{"formula": "AuTlTe2", "sg": "I-4m2", "xc": "DFT (r2SCAN)", "formation energy [eV/atom]": -0.03}
{"formula": "Pt2SSe3", "sg": "P-3m1", "case": "P-3m1 order with 25% unlike pairs", "xc": "DFT (LDA)", "remark": "doubtful: it includes the strain energy of another functional's geometry", "formation energy [eV/atom]": -0.40}
{"formula": "Co2Mn5VO12", "sg": "C2/m", "xc": "PBE+U", "formation energy [eV/atom]": -1.73}
{"formula": "Ga3PBiSb", "sg": "Cm", "xc": "MACE-MPA-0 (machine-learned potential)", "formation energy [eV/atom]": -0.16}
{"formula": "Fe₃Co₂Ni", "sg": "P4/mmm", "xc": "DFT-PBEsol", "remark": "doubtful: it includes the strain energy of another functional's geometry", "formation energy [eV/atom]": 0.04}
{"formula": "Ge₇Si", "sg": "Cm", "xc": "PET-OMat-S (machine-learned potential)", "formation energy [eV/atom]": 0.01}
{"formula": "Ba₂HfZrN₄", "sg": "P4mm", "xc": "DFT-PBE", "remark": "doubtful: it includes the strain energy of another functional's geometry", "formation energy [eV/atom]": -1.39}
{"formula": "Y₄AlGaN₆", "sg": "Cm", "xc": "DFT (r2SCAN)", "formation energy [eV/atom]": -1.46}
{"formula": "ZnCdMg4O6", "sg": "Cm", "xc": "DFT-PBE", "formation energy [eV/atom]": -1.85}
{"formula": "PbZnSe₂", "sg": "R-3m", "xc": "DFT (LDA)", "formation energy [eV/atom]": -0.42}
{"formula": "Hg₃SeTe₂", "sg": "P-3m1", "xc": "DFT-PBEsol", "formation energy [eV/atom]": -0.06}
{"formula": "AgTlSe₂", "sg": "I-4m2", "xc": "DFT-PBEsol", "formation energy [eV/atom]": 0.02}